Simulation summary

rev-vdW-DF2 gives Al(N(CH3)3) adsorbed on Ru(0001) a closest Al(ads)–Ru(surf) contact of 2.45 angstrom, an Al–N bond length in the adsorbate of 2.02 angstrom and a C–N bond length in the adsorbate of 1.49 angstrom. rev-vdW-DF2 predicts that Al(CH3)F2 on the Al-terminated (100) surface of RuAl has a closest Al(ads)–Ru(surf) contact of 2.59 angstrom, a shortest aluminum-aluminum bond from adsorbate to surface of 2.70 angstrom, a closest F(ads)–Al(surf) contact of 1.88 angstrom, an Al–C bond length in the adsorbate of 1.96 angstrom, a C–H bond length in the adsorbate of 1.10 angstrom and an Al–F bond length in the adsorbate of 1.84 angstrom.